Within r²SCAN on HSE06 geometries, an indium–oxygen divacancy (Vac_In–Vac_O) in InGaZnO₄ [P2/m, no. 10] (Ga and Zn ordered in rows, charge 0, spin 1/2, on the In site with 6 O at a mean 2.19 Å and the O site with 3 In and 1 Zn at a mean 2.12 Å, about Cs symmetry, nucleus: O with 1 Zn at 2.02 Å and 2 In at 2.22 Å, with the most spin) (remark: in a test radical the isotropic part was over 25% off the all-electron value) is found to have an isotropic ¹⁷O HFCC of -94.2 MHz and a ¹⁷O anisotropic hfi parameter (A∥ − a)/2 of -117 MHz.

Within hybrid DFT (HSE06), silicon on the hafnium site (Si_Hf) in HfSiO₄ [I4₁/amd, no. 141] (charge +2, spin 1, about C1 symmetry, nucleus: O with 1 Si at 1.72 Å and 1 Hf at 2.38 Å, with the most spin) (remark: a lower, rearranged state exists) is found to have an isotropic ¹⁷O HFCC of -23.0 MHz, a ¹⁷O anisotropic hfi parameter (A∥ − a)/2 of -64.7 MHz, an e²qQ/h for ¹⁷O of -14.1 MHz, an asymmetry parameter of the electric-field-gradient (EFG) tensor of 0.37, a net unpaired spin inside the atomic Voronoi polyhedron of 0.872 electrons and a s-orbital spin population in the atom's PAW sphere of 0.012 electrons.

Within hybrid DFT (HSE06), hydrogen at an interstitial site next to hydrogen at an interstitial site (Hᵢ–Hᵢ) in rutile TiO₂ (charge +1, spin 1/2, about C1 symmetry, nucleus: O with 3 Ti at 1.89 to 2.04 Å and 1 H at 2.01 Å, 2.04 Å from the atom with the most spin) (remark: this charge is never the stable one) is found to have an isotropic ¹⁷O HFCC of 5.85 MHz, a ¹⁷O anisotropic hfi parameter (A∥ − a)/2 of -2.77 MHz, an e²qQ/h for ¹⁷O of -1.20 MHz, an asymmetry parameter of the electric-field-gradient (EFG) tensor of 0.58, a net unpaired spin inside the atomic Voronoi polyhedron of 0.014 electrons and a s-orbital spin population in the atom's PAW sphere of -0.001 electrons.

Within DD-PBE0 on HSE06 geometries, fluorine on the oxygen site next to an indium vacancy defect (F_O–Vac_In) in cubic In₂O₃ (charge -1, spin 1/2, on the In site with 6 O at a mean 2.19 Å, about C1 symmetry, nucleus: O with 3 In at 2.10 to 2.11 Å, 2.99 Å from the atom with the most spin) (remark: this charge is never the stable one) is found to have an isotropic ¹⁷O HFCC of -5.32 MHz, a ¹⁷O anisotropic hfi parameter (A∥ − a)/2 of -5.02 MHz, an e²qQ/h for ¹⁷O of 3.83 MHz and a net unpaired spin inside the atomic Voronoi polyhedron of 0.026 electrons.

Within DD-PBE0 on HSE06 geometries, carbon on the silicon site next to fluorine on the oxygen site (C_Si–F_O) in low quartz (SiO₂) (charge 0, spin 1/2, about C1 symmetry, nucleus: O with 2 Si at 1.61 Å, 3.76 Å from the atom with the most spin) is found to have an isotropic ¹⁷O HFCC of -5.06 MHz, a ¹⁷O anisotropic hfi parameter (A∥ − a)/2 of -0.47 MHz, an e²qQ/h for ¹⁷O of -5.65 MHz and a net unpaired spin inside the atomic Voronoi polyhedron of 0.003 electrons.

Carbon at an interstitial site (Cᵢ) in monoclinic ZrO₂ [P2₁/c, no. 14] (charge +1, spin 1/2, about C1 symmetry, nucleus: O with 4 Zr at 2.10 to 2.26 Å, 2.57 Å from the atom with the most spin) was studied in DD-PBE0 on HSE06 geometries (remark: this charge is never the stable one), where its isotropic ¹⁷O HFCC equals -15.6 MHz, its ¹⁷O anisotropic hfi parameter (A∥ − a)/2 equals -2.76 MHz, its e²qQ/h for ¹⁷O equals -0.95 MHz and its net unpaired spin inside the atomic Voronoi polyhedron equals 0.019 electrons.

Nitrogen on the carbon site next to oxygen at an interstitial site (N_C–Oᵢ) in 4H-SiC [P6₃mc, no. 186] (4H polytype, charge 0, spin 1/2, on the quasi-cubic site of C, about Cs symmetry, nucleus: O with 1 C at 1.41 Å and 2 Si at 1.62 to 2.07 Å, part of the defect, 1.62 Å from the atom with the most spin) was studied in r²SCAN on HSE06 geometries (remark: this charge is never the stable one; in a test radical the isotropic part was over 25% off the all-electron value), where its isotropic ¹⁷O HFCC equals -14.8 MHz and its ¹⁷O anisotropic hfi parameter (A∥ − a)/2 equals -0.29 MHz.

Within r²SCAN on HSE06 geometries, selenium on the oxygen site (Se_O) in wurtzite ZnO [P6₃mc, no. 186] (charge +1, spin 1/2, about C1 symmetry, nucleus: O with 4 Zn at 1.95 to 1.99 Å, 3.29 Å from the atom with the most spin) (remark: in a test radical the isotropic part was over 25% off the all-electron value) is found to have an isotropic ¹⁷O HFCC of -7.89 MHz and a ¹⁷O anisotropic hfi parameter (A∥ − a)/2 of -6.60 MHz.

Lanthanum on the aluminum site (La_Al) in sapphire (Al₂O₃) (charge +1, spin 1/2, about C1 symmetry, nucleus: O with 3 Al at 1.86 to 1.95 Å, 1 O at 2.08 Å and 1 La at 2.22 Å, 2.08 Å from the atom with the most spin) was studied in DD-PBE0 on HSE06 geometries, where its isotropic ¹⁷O HFCC equals -82.7 MHz, its ¹⁷O anisotropic hfi parameter (A∥ − a)/2 equals -65.9 MHz, its e²qQ/h for ¹⁷O equals -5.85 MHz and its net unpaired spin inside the atomic Voronoi polyhedron equals 0.381 electrons.

Within DD-PBE0 on HSE06 geometries, boron on the silicon site next to hydrogen at an interstitial site (B_Si–Hᵢ) in Si₂N₂O [Cmc2₁, no. 36] (charge -1, spin 1/2, about C1 symmetry, nucleus: O with 1 B at 1.48 Å and 1 Si at 1.60 Å, 2.29 Å from the atom with the most spin) (remark: this charge is never the stable one) is found to have an isotropic ¹⁷O HFCC of -22.5 MHz, a ¹⁷O anisotropic hfi parameter (A∥ − a)/2 of -7.00 MHz, an e²qQ/h for ¹⁷O of -6.64 MHz and a net unpaired spin inside the atomic Voronoi polyhedron of 0.036 electrons.

Within hybrid DFT (HSE06), Sc on Hf's site in monoclinic HfO2 [P21/c] (charge 0, spin 1/2, about C1 symmetry, nucleus: O with 3 Hf at 2.04 to 2.19 Å, 2.7 Å from the atom with the most spin) (remark: a lower, rearranged state exists) is found to have an isotropic ¹⁷O HFCC of -10.8 MHz, a ¹⁷O anisotropic hfi parameter (A∥ − a)/2 of -9.67 MHz, a net unpaired spin inside the atomic Voronoi polyhedron of 0.054 electrons, a s-orbital spin population in the atom's PAW sphere of 0.002 electrons and a PAW-sphere p spin population of the atom of 0.050 electrons.

Carbon on the oxygen site (C_O) in rutile SnO₂ (charge -1, spin 1/2, about C2v symmetry, nucleus: O with 3 Sn at 2.07 Å, 3.42 Å from the atom with the most spin, mean of 2 alike) was studied in hybrid DFT (HSE06), where its isotropic ¹⁷O HFCC equals -1.93 MHz, its ¹⁷O anisotropic hfi parameter (A∥ − a)/2 equals -1.22 MHz, its e²qQ/h for ¹⁷O equals 6.57 MHz, its asymmetry parameter of the electric-field-gradient (EFG) tensor equals 0.09, its net unpaired spin inside the atomic Voronoi polyhedron equals 0.009 electrons and its PAW-sphere p spin population of the atom equals 0.004 electrons.

Within r²SCAN on HSE06 geometries, nitrogen on the oxygen site (N_O) in quartz-type GeO₂ (charge +1, spin 1, about C1 symmetry, nucleus: O with 2 Ge at 1.75 Å, 3.05 Å from the atom with the most spin) (remark: a lower, rearranged state exists; in a test radical the isotropic part was over 25% off the all-electron value) is found to have an isotropic ¹⁷O HFCC of -4.86 MHz and a ¹⁷O anisotropic hfi parameter (A∥ − a)/2 of -1.57 MHz.

Within r²SCAN on HSE06 geometries, Mn on Ga's site in β-Ga2O3 [C2/m] (charge +1, spin 3/2, on the Ga site with 6 O at a mean 2.00 Å, about Cs symmetry, nucleus: O with 2 Ga at 1.87 to 2.00 Å and 1 Mn at 1.88 Å, 1.88 Å from the atom with the most spin, mean of 2 alike) (remark: in a test radical the isotropic part was over 25% off the all-electron value) is found to have an isotropic ¹⁷O HFCC of -2.55 MHz and a ¹⁷O anisotropic hfi parameter (A∥ − a)/2 of 3.56 MHz.

Within hybrid DFT (HSE06), a silicon vacancy defect next to oxygen at an interstitial site (Vac_Si–Oᵢ) in β-Si₃N₄ (charge +3, spin 1/2, about C1 symmetry, nucleus: O with 2 N at 1.37 to 1.41 Å, part of the defect, 1.37 Å from the atom with the most spin) is found to have an isotropic ¹⁷O HFCC of -0.07 MHz, a ¹⁷O anisotropic hfi parameter (A∥ − a)/2 of -12.6 MHz, an e²qQ/h for ¹⁷O of 17.5 MHz, an asymmetry parameter of the electric-field-gradient (EFG) tensor of 0.65, a net unpaired spin inside the atomic Voronoi polyhedron of 0.053 electrons and a PAW-sphere p spin population of the atom of 0.038 electrons.

C on O's site in HfZrO4 [Pc] (polar orthorhombic phase, Hf and Zr in alternate (001) planes, charge +1, spin 1/2, on the O site with 2 Hf and 2 Zr at a mean 2.19 Å, about C1 symmetry, nucleus: O with 1 C at 1.43 Å, 2 Zr at 2.14 to 2.17 Å and 2 Hf at 2.72 to 2.75 Å, 1.43 Å from the atom with the most spin) was studied in DD-PBE0 on HSE06 geometries (remark: this charge is never the stable one), where its isotropic ¹⁷O HFCC equals -11.4 MHz, its ¹⁷O anisotropic hfi parameter (A∥ − a)/2 equals -19.3 MHz, its e²qQ/h for ¹⁷O equals -7.70 MHz and its net unpaired spin inside the atomic Voronoi polyhedron equals 0.109 electrons.

An oxygen divacancy (Vac_O–Vac_O) in hexagonal La₂O₃ [P3̄m1, no. 164] (charge -3, spin 3/2, on the O site with 4 La at a mean 2.39 Å and the O site with 4 La at a mean 2.39 Å, about C2h symmetry, nucleus: O with 4 La at 2.31 to 2.42 Å, 2.4 Å from the atom with the most spin, mean of 4 alike) was studied in DD-PBE0 on HSE06 geometries (remark: the ground state is unsure), where its isotropic ¹⁷O HFCC equals -1.18 MHz, its ¹⁷O anisotropic hfi parameter (A∥ − a)/2 equals 1.07 MHz, its e²qQ/h for ¹⁷O equals 1.16 MHz and its net unpaired spin inside the atomic Voronoi polyhedron equals 0.136 electrons.

Within PBEsol on HSE06 geometries, an oxygen-vacancy complex (O_C–Vac_C) in diamond (C) (charge -1, spin 3/2, about Cs symmetry, nucleus: O with 2 C at 1.42 Å, part of the defect, 2.05 Å from the atom with the most spin) (remark: the ground state is unsure) is found to have an isotropic ¹⁷O HFCC of -54.1 MHz, a ¹⁷O anisotropic hfi parameter (A∥ − a)/2 of -6.83 MHz, an e²qQ/h for ¹⁷O of -11.2 MHz and a net unpaired spin inside the atomic Voronoi polyhedron of 0.145 electrons.